Compound	Space group	Case	Functional	Remark	net spin moment [μB per atom]
tetragonal CoMnNi3Pd3	P-4m2, no. 115	+1% uniaxial strain along [001]	PBEsol	-	1.07
tetragonal Mn3S2Se	I-4m2, no. 119	-1.2% biaxial strain in the (001) plane	LDA	not the ground state	2.48